Computed values

At the r2SCAN+U level, FeNbI6 (P-31m) shows a density of 4.79 g/cm³ and an energy above competing phases of 29 meV/atom.
At the DFT (r2SCAN) level, LaZrGe (#139) (no spin) shows a density of 6.58 g/cm³, a cohesive energy of 5.22 eV/atom and a states at Fermi level of 1.26 per eV per atom.
At the r2SCAN+rVV10 level, RbTlO (C2/m) shows a density of 6.82 g/cm³, an energy above competing phases of -104 meV/atom and a cohesive energy of 3.12 eV/atom.
According to DFT (PBEsol), PbSn3 (#187) has a density of 7.72 g/cm³ and a states at Fermi level of 0.51 per eV per atom.
According to DFT (r2SCAN), MgSiAs2 (#4) has a density of 3.58 g/cm³, an energy above competing phases of 14 meV/atom and a cohesive energy of 3.44 eV/atom.
In the lab, SrNb2O6 (P21/c) shows a density of 5.174 g/cm³ (from XRD lattice parameters). At the DFT (r2SCAN) level, SrNb2O6 (#165) shows a density of 4.69 g/cm³ and a cohesive energy of 6.62 eV/atom.
According to DFT (r2SCAN), TiNbS4 (P2/m) has a density of 3.68 g/cm³, an energy above competing phases of 23 meV/atom, a cohesive energy of 5.15 eV/atom and a states at Fermi level of 0.40 per eV per atom.
At the r2SCAN+rVV10 level, SnSiS4 (I-4) shows a density of 3.11 g/cm³ and a cohesive energy of 4.03 eV/atom.